Simulation summary

compound  symmetry  theory  energy relative to the composition-weighted average of Bi$_{4}$Se$_{4}$TeS and Sc$_{4}$Se$_{4}$TeS in their C2/m forms [meV per atom]
ScBi3Se4TeS  Cm  rev-vdW-DF2  7.289